crystal, symmetry, system, method, remark, result
zircon-type DyAsO4, -, -, PBEsol+U, -, net magnetic moment 0.83 μB/atom
Ga2Bi2SeS, P2/m, 2 + 2 superlattice, r2SCAN+D3(BJ), -, volume 27.8 Å³/atom
potassium sodium niobium oxide (KNaNb2O6), P4mm, (2+2) SL, PBEsol, -, median energy of the optical transitions 5.346 eV
LuOBr, -, "atomically thin sheet, two monolayers in the same orientation, bromine above oxygen", r2SCAN+D3(BJ), -, ionization energy 7.43 eV
TaNbCSe2, -, atomically thin sheet, v2-sregTM, doubtful, density of states within about 0.2 eV of the Fermi level 0.234 states/eV per atom
Mg-Y-Zn compound Mg2Y3Zn, P-3m1, -, r2SCAN, -, formation energy -0.19 eV/atom
MgGeSbAs, I212121, (1+1) SL, HSE06, -, calculated band gap 0.97 eV
cadmium mercury tin selenide (CdHgSn2Se2), Pmma, (2+2) SL, r2SCAN-L, -, calculated band gap 0.00 eV